First-principles data

low-density amorphous InGaZnO4 (5.24 g/cm³), O atom (neighbours Ga at 1.83 Å (which has 4 O), Ga at 1.83 Å (4 O), In at 2.20 Å (6 O)), quenched structure 3, no defects, broadening of 1 eV, energy axis shifted so the ZnO peak matches experiment
functional: r²SCAN with a full core hole
remark: not checked against measurements; a learned potential made the glass
cross section at the 1st of 3 maxima in the O K-edge NEXAFS spectrum: 1.17 Mb
O K-edge XAS peak cross-section (peak 2 of 3): 0.88 Mb
oxygen K-edge X-ray absorption cross section at peak 3 of 3: 0.46 Mb

formation of surface-bound AlCl2 and acac fragments from Al(acac)Cl2 adsorbed on the Al/Ni-terminated (110) facet of NiAl, acac: acetylacetonate
functional: harmonic transition-state theory on r²SCAN+rVV10//rev-vdW-DF2
remark: the same calculation in rev-vdW-DF2 missed its lab check on barriers
log₁₀ of the forward rate constant kf (s⁻¹) at 200 °C: 5.4
log₁₀ of the forward rate constant kf (s⁻¹) at 300 °C: 6.8
log₁₀ of the forward rate constant kf (s⁻¹) at 400 °C: 7.8
log₁₀(k_−1/s⁻¹), reverse step, per site with θ = 1 for each reacting adsorbate, T = 300 °C: 10.5
log10 of the reaction probability per gas-surface collision at 300 °C: -1.4

scission of surface-bound CHCHCHCHC into surface-bound CHCHCHC and CH on the Al/Rh termination of RhAl(110)
functional: harmonic transition-state theory on rev-vdW-DF2
remark: this method missed its lab check on barriers
log₁₀ of the forward rate constant kf (s⁻¹) at 200 °C: -3.1
log₁₀ of the forward rate constant kf (s⁻¹) at 300 °C: -0.3
log₁₀ of the forward rate constant kf (s⁻¹) at 400 °C: 1.6
log₁₀(k_−1/s⁻¹), reverse step, per site with θ = 1 for each reacting adsorbate, T = 300 °C: 5.0

isolated Ar⁰–Ru⁰ atom pair, lowest state identified, spin-unrestricted SCF
functional: scalar-relativistic LDA
remark: unlike r2SCAN's
net unpaired electron count at an internuclear distance of 0.4 Å: 0.00
net unpaired electron count at an internuclear distance of 1 Å: 0.00
net unpaired electron count at an internuclear distance of 2.2 Å: 2

an extra Tl atom in organosilicate glass (SiCOH) with CH2 as a quarter of its bridges, charge +1, mean over cells' lowest sites
functional: DFT-r2SCAN
remark: the glass is a bond-switching model
QTAIM charge of Tl: 0.87 e
total spin magnetic moment: 0 Bohr magnetons

wurtzite GaN containing 4.17 at.% indium relative to total cations, 0 GPa, Ga46In2N48 quasirandom supercell, single configuration
functional: DFT-PBEsol
remark: not checked against measurements
vL along c at constant D: 7.83 km/s

gallium arsenide (GaAs), Ni_i, N↑ − N↓ equivalent to 1 μB at q = +1 and 0 μB at q = 0, higher-lying local minimum at q = 0
functional: DFT-r2SCAN
remark: one charge would lose its carrier to a band; such values missed their lab check
lattice relaxation energy in charge state 0, starting from the relaxed structure of charge state +1: 0.61 eV

one Cu atom on free-standing monolayer 1H-MoSe2 with one Mo vacancy, where it lands
functional: r²SCAN+rVV10
remark: this method missed its lab check
out-of-plane distance from the center plane of the sheet: 0.23 Å